Simulation summary

formula  symmetry  functional  result
La2O  P4/mmm, tetragonal  DFT (r2SCAN)  elastic stiffness C11 102 GPa; elastic stiffness C12 52.9 GPa; elastic stiffness C13 62.0 GPa; elastic stiffness C33 111 GPa; elastic stiffness C44 39.9 GPa; elastic stiffness C66 24.9 GPa
Ca2ZrTiSi2O10  P-1, triclinic  DFT (r2SCAN)  B/G ratio 1.76; longitudinal sound velocity v_L 7.70 km/s; speed of sound (transverse waves) 4.38 km/s; average sound velocity 4.87 km/s; T_Debye 631 K; glass limit of κ_lat 1.7 W/mK
Sr2PoBr2  P-3m1, trigonal  r²SCAN+rVV10 shifted to the HSE06 gap  direct absorption edge (α = 1 μm⁻¹) 3.34 eV; computed absorption onset relative to the band gap 0.05 eV; direct absorption edge (α = 10 μm⁻¹) 3.87 eV; direct absorption coefficient at 589 nm 0.00 per μm; limiting efficiency of a 0.5-micrometre-thick solar cell based on the direct absorption spectrum 1.9 %
La3FeSb  Pm-3m, cubic  r²SCAN+rVV10  net magnetic moment μ 0.00 μ_B/atom